Q: What does r2SCAN give for Sr2CuO4 (I4/mmm)?
A: The E_form is -2.02 eV/atom.

Q: What does HSE06 give for ZrAgIn (F-43m)?
A: The E_form is -0.11 eV/atom.

Task: estimate the PET-OMat-S (machine-learned potential) result for KNa3Cu2As2 (Pm).
Answer: E_form -0.35 eV/atom

Q: What does HSE06 give for LaGaSeS (Pm)?
A: The E_form is -1.58 eV/atom.

Q: What does LDA give for CsScS2 (R-3m) (remark: doubtful: it includes the strain energy of another functional's geometry)?
A: The E_form is -1.87 eV/atom.

Task: estimate the PBEsol result for ZrTi5Zn2In4 (I4mm).
Answer: E_form -0.23 eV/atom

Q: What does LDA give for InScAu2Si2 (P-6m2)?
A: The E_form is -0.48 eV/atom.

Task: estimate the vdW-DF-cx result for ScPt2Zn (I4/mmm).
Answer: E_form -1.03 eV/atom

Task: estimate the PBEsol result for In2Sc5TiAg4 (I4/mmm).
Answer: E_form -0.29 eV/atom

Task: estimate the HSE06 result for Sr4BrCl3I4 (P1) (remark: doubtful: it includes the strain energy of another functional's geometry).
Answer: E_form -2.24 eV/atom

Task: estimate the r2SCAN+D4 result for CdInAsS (R3m) (remark: doubtful: it includes the strain energy of another functional's geometry).
Answer: E_form -0.58 eV/atom

Q: What does PBEsol give for Ca4TeSF4 (C2/m)?
A: The E_form is -3.05 eV/atom.

Q: What does MS1 give for FrNa2TaO4 (I-42m)?
A: The E_form is -2.30 eV/atom.

Task: estimate the PBEsol result for MgPb3Sn2Te6 (C2/m).
Answer: E_form -0.41 eV/atom

Task: estimate the r2SCAN+D3(BJ)+SOC result for Ti2TaW3 (P3m1).
Answer: E_form -0.04 eV/atom

Q: What does N12 give for Ti8Al2BiSb (P-1)?
A: The E_form is -0.32 eV/atom.

Q: What does r2SCAN give for MnHfBr6 (R-3)?
A: The E_form is -1.55 eV/atom.

Task: estimate the r2SCAN result for Pd2AuIn3 (P-3m1).
Answer: E_form -0.41 eV/atom

Q: What does HSE06 give for ZnIn3PTe4 (P1)?
A: The E_form is -0.46 eV/atom.

Q: What does PET-OMat-S (machine-learned potential) give for La2PSb (P4/mmm)?
A: The E_form is -1.34 eV/atom.

Q: What does r2SCAN give for RbAu3Te2 (P-3m1)?
A: The E_form is -0.42 eV/atom.

Task: estimate the r2SCAN result for KLi2VSe4 (I-42m).
Answer: E_form -1.14 eV/atom

Task: estimate the PBEsol result for WMoPt2 (P4/mmm).
Answer: E_form -0.24 eV/atom

Q: What does PBEsol give for MnPd5P (P4/mmm)?
A: The E_form is -0.43 eV/atom.

Q: What does HSE06 give for RhIrAl2 (Fm-3m) (remark: doubtful: it includes the strain energy of another functional's geometry)?
A: The E_form is -1.28 eV/atom.

Q: What does PET-MAD-S 1.6 (machine-learned potential) give for KSnGaF6 (P312)?
A: The E_form is -2.73 eV/atom.

Task: estimate the HSE06 result for BaLaIr2Ge2 (P4mm) (remark: doubtful: it relaxed to a cell whose proportions differ from the given one's by over 8%).
Answer: E_form -0.79 eV/atom

Task: estimate the WC result for Si5C (I-4m2) (remark: doubtful: it includes the strain energy of another functional's geometry).
Answer: E_form 0.23 eV/atom

Task: estimate the PBEsol result for Cs3AuCl2 (I4/mmm).
Answer: E_form -1.38 eV/atom

Q: What does mBEEF give for PbHfO3 (P21/m)?
A: The E_form is -2.74 eV/atom.

Task: estimate the r2SCAN result for CaGa3 (Pm-3m).
Answer: E_form -0.29 eV/atom

Task: estimate the MACE-MPA-0 (machine-learned potential) result for InGa2AlSb4 (Amm2).
Answer: E_form -0.14 eV/atom